First-principles data

* WF$_{6}$ adsorbed on the silicon-terminated (112) face of tetragonal WSi$_{2}$ already carrying 14.5 silicon adatoms per square nanometer, surface cell area 1.24 nm²: r2SCAN+rVV10//rev-vdW-DF2 (remark: the same calculation in rev-vdW-DF2 missed its lab check on clean surfaces; an adsorbed state may be short-lived; the search may have missed a lower arrangement of the layer; it binds differently on the clean surface) weakening of adsorption relative to the clean surface (positive if weaker) 1.00 eV
* polar orthorhombic Hf$_{0.5}$Zr$_{0.5}$O$_{2}$ (space group Pca2₁), (011) layer under equibiaxial strain of +3%, one Hf$_{16}$Zr$_{16}$O$_{64}$ special quasi-random cell, domain-wall-free polarization reversal through the tetragonal phase: HSE06 on r2SCAN+rVV10 geometries (remark: not checked against measurements; the tetragonal structure is distorted) ferroelectric switching barrier 38.3 meV per formula unit
* single Nb atom adsorbed on TiN(111) with a complete O overlayer at the bulk-continuation N sites: transition-state theory on r2SCAN+rVV10 (remark: this method missed its lab check on barriers; an idealized termination) Γ$_{hop}$ per path in the easiest direction at 25 °C 6.6e-11 s⁻¹, Γ$_{hop}$ per path in the easiest direction at 100 °C 2.9e-06 s⁻¹, Γ$_{hop}$ per path in the easiest direction at 250 °C 0.58 s⁻¹, Γ$_{hop}$ per path in the easiest direction at 400 °C 500 s⁻¹
* a-SrTiO$_{3}$, reaction Ti-O + HF → Ti-F + H-O of one molecule with one Ti-O bond, one reaction site chosen for a low transition state: 1.79 Å bond, attacked Ti 5-fold coordinated by O, leaving O linked to 2 Ti and 1 Sr, making angles of 106° and 157° with the bond: r2SCAN on r2SCAN+rVV10 geometries (remark: the same calculation in r2SCAN+rVV10 missed its lab check on reaction energies; a learned potential made the glass; other bonds change too; the search is unsure in glasses with a metal; the molecule falls apart with no barrier; the attacked bond doesn't fully break) product-state energy with the free molecule plus empty glass as the zero of energy (negative = more stable) -1.46 eV
* amorphous oxide with a metal composition of In:Ga:Zn = 10:1:1, O atom (bonded to 4 In; 3.42 Å from the defect) at an O vacancy with one H 2.6 Å away (charge -1; as H on metal; the missing O was bonded to 3 In; the metals nearest to the vacant site are In at 1.9 Å, In at 2.2 Å, In at 2.3 Å, In at 2.9 Å and Zn at 3.2 Å): r2SCAN (remark: such values missed their lab check; a learned potential made the glass; it may ionize in a larger cell; metals trap two of the electrons, and in HSE06 such forms are almost never as stable as charge +1) NQCC C_Q for ¹⁷O 2.70 MHz, quadrupolar asymmetry 0.84
* Y-doped layered hexagonal AlN (8.33% of cation sites, layers held flat), wz (0001) in-plane lattice, ε$_{∥}$ = -2%, 1 SQS, Al$_{44}$Y$_{4}$N$_{48}$: LDA (remark: not checked against measurements) a-axis lattice constant 3.086 Å, c-axis length 4.579 Å
* amorphous Ga-Zn oxide (Ga:Zn = 2:1), Ga atom (with a share of the trapped electrons; neighbours O at 1.85, 1.89 and 1.91 Å; nearest metal Ga at 2.44 Å; 1.5 Å from the defect) at an O vacancy (charge 0; the missing O was bonded to 2 Ga and 1 Zn; nearest metals Ga at 1.2 Å, Ga at 1.5 Å, Zn at 2.7 Å, Ga at 3.5 Å and Zn at 3.6 Å): LAK ΔSCF on r2SCAN geometries (remark: not checked against measurements; a learned potential made the glass; includes a lasting rearrangement of the glass) Ga 2p binding energy relative to the average for gallium in the defect-free film -0.30 eV
* a free-standing (001) film of 6 cation layers cut from polar orthorhombic (Pca21) Hf0.5Zr0.5O2, polar axis c, Hf and Zr in alternate planes, 1×2 cell, with 2 × (OH⁻ added on the positive face and H⁺ added on the negative face), doped with 1 Ce for Hf per 53 Å² cell, dopants in the outermost cation layer at the polarization's negative face: r2SCAN on r2SCAN+rVV10 geometries (remark: not checked against measurements; sensitive to the arrangement of H) change in vacuum-level offset upon doping (positive-polarization face minus negative-polarization face) -0.53 eV
* ordered Hf$_{0.5}$Zr$_{0.5}$O$_{2}$ (Pc, no. 7), V$_{O}$–Sr$_{Hf}$ pair, polar orthorhombic phase, Hf and Zr in alternate (001) planes, charge -1, spin 1/2, on the O site with 2 Hf and 1 Zr at a mean 2.11 Å, about C1 symmetry, nucleus: O with 2 Hf at 2.09 to 2.33 Å and 2 Zr at 2.16 to 2.24 Å, 2.24 Å from the atom with the most spin: PBEsol on HSE06 geometries isotropic hyperfine parameter a for ¹⁷O -12.0 MHz, electron–nuclear dipolar coupling constant T for ¹⁷O (A∥ = A$_{iso}$ + 2T) -4.42 MHz, spin-up minus spin-down electron count in the atom's Voronoi cell 0.074 electrons
* amorphous In-Ga-Zn oxide (In:Ga:Zn = 1:1:2), O atom (neighbours Ga at 1.83 Å (which has 4 O), In at 2.03 Å (4 O), In at 2.14 Å (6 O); 4.2 Å from the defect) at an O vacancy holding one H (charge 0; as H on metal; the missing O was bonded to 1 In and 2 Zn; nearest metals Zn at 1.7 Å, Zn at 2.0 Å, In at 2.3 Å, Zn at 3.0 Å and Zn at 3.1 Å): HSE06 on r2SCAN geometries (remark: a learned potential made the glass; this form is never the stable one in HSE06) spin-up minus spin-down s-electron count in the atomic PAW sphere 0.005 electrons, p contribution to the atom's net spin in its projector augmented-wave (PAW) sphere 0.057 electrons
* 3C-silicon carbide, Au$_{Si}$ center, 3C polytype, charge 0, spin 3/2, about Td symmetry, nucleus: Au with 4 C at 2.12 to 2.13 Å, part of the defect and with the most spin: HSE06 (remark: transition-metal guests' couplings missed their lab check; the orbital term is left out, and may be large) ¹⁹⁷Au principal hyperfine coupling constant of smallest magnitude -76.8 MHz, intermediate-magnitude principal value of the ¹⁹⁷Au hyperfine tensor -76.8 MHz, ¹⁹⁷Au principal hyperfine coupling constant of largest magnitude -76.8 MHz, core-polarization contribution to the isotropic ¹⁹⁷Au hyperfine coupling -16.7 MHz
* Mo3Si (Pm-3n), W on Si's site: r2SCAN (remark: not checked against measurements) solution energy of W relative to bulk W and bulk Si 2.39 eV
* monoclinic HfO2 (P21/c), Sc on Hf's site, charge +1, spin 1, about C1 symmetry, nucleus: O with 3 Hf at 2.04 to 2.14 Å, 2.71 Å from the atom with the most spin: DD-PBE0 on HSE06 geometries (remark: a lower, rearranged state exists) isotropic hyperfine parameter a for ¹⁷O -2.97 MHz, electron–nuclear dipolar coupling constant T for ¹⁷O (A∥ = A$_{iso}$ + 2T) -3.56 MHz, ¹⁷O C$_{Q}$ 0.67 MHz, spin-up minus spin-down electron count in the atom's Voronoi cell 0.040 electrons
* cubic yttrium oxide, Cl$_{O}$ center, charge 0, spin 1/2, about C1 symmetry, nucleus: O with 4 Y at 2.21 to 2.28 Å, 4.18 Å from the atom with the most spin: r2SCAN on HSE06 geometries ¹⁷O C$_{Q}$ -0.97 MHz, spin-up minus spin-down electron count in the atom's Voronoi cell 0.066 electrons
* reaction Ir(EtCp)(chd)* → Ir(chd)* + (EtCp)* on Ir(111) precovered with 5.0 O per nm², 1.61 nm² cell, chd: 1,3-cyclohexadiene: harmonic transition-state theory on r2SCAN+rVV10//rev-vdW-DF2 (remark: the same calculation in rev-vdW-DF2 missed its lab check on clean surfaces' barriers; any barrier to entering the layer is left out; DFT didn't follow the whole path; may be too fast, as any rise to the separated fragments isn't counted) log10 of the reactive uptake coefficient at 300 °C, excluding site blocking by the layer 0.0
* N-terminated (10$\bar{1}$1) surface of epsilon-phase TaN containing one W-on-Ta point defect at a depth of 0.9 Å: rev-vdW-DF2 (remark: this method missed its lab check on pure metals) substitutional formation energy E$_{form}$ (W supplied by solid tungsten, Ta removed to solid tantalum) 1.43 eV, ΔE$_{seg}$ (this site minus the equivalent site at 3.3 Å depth) 0.01 eV